First-principles data

| Compound | Space group | Method | Remark | Result |
|---|---|---|---|---|
| hexagonal NbTaC2 | P-6m2, no. 187 | MS0 | doubtful | Fermi velocity averaged over the Fermi surface 4.637 10⁵ m/s |
| tetragonal V2TaGe2 | P4/mbm, no. 127 | optPBE-vdW | - | reflectance at 589 nm 52.69 %; refractive index n (λ = 589 nm) 3.266; absorption index k at 589 nm 3.068; refractive index n (λ = 193 nm) 1.985; absorption index k at 193 nm 2.734 |